formula	symmetry	theory	formation energy per atom [eV atom⁻¹]
Bi2Ni(TeO6)(SeO4)2	P-31c	r2SCAN+rVV10	-0.97